Computed values

Al3ZnMg3 [P6_3/m, no. 176], Sn dopant on an Al site (SnAl), 1/12 substitution by DFT-PBEsol → electronic density of states near the Fermi level (within about 0.4 eV) 0.397 states/eV per atom
Nb3Ti5C2N6 [Pm, no. 6], Sb dopant on a Nb site (SbNb) (next to 1 C and 5 N), 1/6 substitution by r2SCAN+SOC → electronic density of states near the Fermi level (within about 0.4 eV) 0.389 states/eV per atom
Ni3PtCa2 [R-3m, no. 166], neutral C interstitial (C_i), calculated in a cell of 24 atoms by mBEEF → electronic density of states near the Fermi level (within about 0.4 eV) 0.641 states/eV per atom
Ag8Pt23Ir [P4/mmm, no. 123] by r2SCAN+SOC → electronic density of states near the Fermi level (within about 0.4 eV) 0.850 states/eV per atom
LaLuO2 [R-3m, no. 166], neutral La monovacancy (VLa), calculated in a cell of 28 atoms by r2SCAN+D3(BJ)-ATM → electronic density of states near the Fermi level (within about 0.4 eV) 0.271 states/eV per atom
RuNiAl12 [Amm2] by HISS → electronic density of states near the Fermi level (within about 0.4 eV) 0.321 states/eV per atom
AlGaCuHf [Pmmm, no. 47] by DFT-r2SCAN → electronic density of states near the Fermi level (within about 0.4 eV) 0.332 states/eV per atom
Ni2Ca [P6_3/mmc, no. 194] by DFT-PBEsol → electronic density of states near the Fermi level (within about 0.4 eV) 0.923 states/eV per atom
Co5La2B4 [Fmmm, no. 69], Pt dopant on a Co site (PtCo) (site 1 of 3), 1/15 substitution by DFT-HSE06 → electronic density of states near the Fermi level (within about 0.4 eV) 0.275 states/eV per atom
NiCoSi4 [Pmmn, no. 59] by DFT-r2SCAN → electronic density of states near the Fermi level (within about 0.4 eV) 0.182 states/eV per atom
4H(a)-TaSe2, Ga dopant on a Ta site (GaTa) (site 1 of 3), 25% Ga-doped by BEEF-vdW → electronic density of states near the Fermi level (within about 0.4 eV) 0.646 states/eV per atom
AlCoLa [Pbcm, no. 57], Rh dopant on a Co site (RhCo), 1/8 substitution by r2SCAN-L → electronic density of states near the Fermi level (within about 0.4 eV) 0.740 states/eV per atom
spinel MnYb2Se4, neutral Mn monovacancy (VMn), calculated in a cell of 28 atoms by DFT-r2SCAN (remark: 4f moments left out) → electronic density of states near the Fermi level (within about 0.4 eV) 0.324 states/eV per atom, spin polarisation near the Fermi level 53.83 %, total spin magnetic moment of the cell 13.01 Bohr magnetons, largest on-site spin moment 4.234 Bohr magnetons
RuScK2O6 [Fm-3m, no. 225] by mBEEF → electronic density of states near the Fermi level (within about 0.4 eV) 0.415 states/eV per atom
FeCoNiB3 [Cm], Cu substituting for Ni (site 2 of 2), 1 in 6 by BEEF-vdW → electronic density of states near the Fermi level (within about 0.4 eV) 0.473 states/eV per atom, spin polarisation near the Fermi level -6.81 %, total spin magnetic moment of the cell 6.493 Bohr magnetons, largest on-site spin moment 1.234 Bohr magnetons
Al2ZnNiIr2Zr3 [Cm, no. 8], Ta dopant on a Zr site (TaZr) (site 1 of 2), 1/9 substitution by MS-B86bl → electronic density of states near the Fermi level (within about 0.4 eV) 0.532 states/eV per atom
ordered Ta0.5Nb0.5N [P-62m, no. 189], neutral Ta monovacancy (VTa) (site 1 of 2), calculated in a cell of 36 atoms by DFT-PBEsol → electronic density of states near the Fermi level (within about 0.4 eV) 0.222 states/eV per atom
Zn5AgCa2 [P2_1/m, no. 11] by DFT-PBEsol → electronic density of states near the Fermi level (within about 0.4 eV) 0.476 states/eV per atom
BiCuYb [Cmc2_1, no. 36] by DFT-PBEsol → electronic density of states near the Fermi level (within about 0.4 eV) 3.593 states/eV per atom
A15 AuNb3, La dopant on a Nb site (LaNb), 16.7% La-doped by DFT (LDA) → electronic density of states near the Fermi level (within about 0.4 eV) 0.971 states/eV per atom
NiRu2W [P4/mmm, no. 123], neutral Ni monovacancy (VNi), calculated in a cell of 32 atoms by r2SCAN+rVV10 → electronic density of states near the Fermi level (within about 0.4 eV) 0.703 states/eV per atom
NiPdK2H6 [P-3m1, no. 164], Cu dopant on a Ni site (CuNi), 1/6 substitution by DFT (LDA) → electronic density of states near the Fermi level (within about 0.4 eV) 0.106 states/eV per atom
Sr2Ag2PBi [P3m1], neutral Ag-on-Bi antisite, 24-atom cell by OFR2 → electronic density of states near the Fermi level (within about 0.4 eV) 0.250 states/eV per atom
Ti3ZrHf2N6 [P3m1, no. 156], Ta dopant on a Hf site (TaHf) (site 2 of 2), 1/8 substitution by DFT-HSE06 (remark: doubtful: the average over energy may be far from the value at the Fermi level itself, and can even change the other way) → electronic density of states near the Fermi level (within about 0.4 eV) 0.241 states/eV per atom